First-principles data

crystal; functional; remark; result
monoclinic HfZrO₄(001) [ferroelectric hafnia (100)]/cubic Xe(111); r2SCAN+rVV10; -; "work of separation 0.201 J/m²; shortest distance across 3.54 Å; interface dipole 0.275 eV"
cubic BaF₂(110)/tetragonal HfSiO₄(100); r2SCAN+rVV10; -; "work of separation 1.00 J/m²; shortest distance across 2.07 Å; interface dipole -2.40 eV"
cubic TiRu(110)/cubic BaSnO₃(100); r2SCAN+rVV10; this method failed a lab check: work of separation; work of separation 3.12 J/m²
Pnma GeS(001) on I-42d CuBSe2(101), fit 2; r2SCAN+rVV10; -; "work of separation 0.562 J/m²; shortest distance across 2.26 Å; interface dipole -0.426 eV"
P4/mmm FePt(001) on Fm-3m PbSe(100); r2SCAN+rVV10; this method failed a lab check: work of separation; work of separation 1.98 J/m²
orthorhombic AlInN₂(010) [wurtzite (10-10)]/orthorhombic ZnGeN₂(120), fit 3; r2SCAN+rVV10; -; "work of separation 3.98 J/m²; shortest distance across 1.90 Å; interface dipole -0.827 eV"
cubic Pt(111)/hexagonal Nb₂AlC(0001); r2SCAN+rVV10; -; "work of separation 6.01 J/m²; shortest distance across 2.53 Å; contact potential 1.03 eV"
cubic LiI(110)/rhombohedral GeTe(112̄0); r2SCAN+rVV10; -; "work of separation 0.541 J/m²; shortest distance across 2.99 Å; interface dipole -0.401 eV"
cubic Yb(110)/cubic SrO(100), fit 2; r2SCAN+rVV10; this method failed a lab check: work of separation; work of separation 1.07 J/m²
tetragonal MgF₂(100)/tetragonal AgYTe₂(100); r2SCAN+rVV10; -; "work of separation 0.420 J/m²; shortest distance across 2.30 Å; interface dipole -0.632 eV"
P63/mmc Ti2AlN(0001) on Pna21 ZnCl2(110); r2SCAN+rVV10; this method failed a lab check: work of separation; work of separation 2.17 J/m²
tetragonal La₂BiO₂(101)/cubic Cu(110), fit 2; r2SCAN+rVV10; -; "work of separation 1.51 J/m²; shortest distance across 2.10 Å; contact potential -1.28 eV"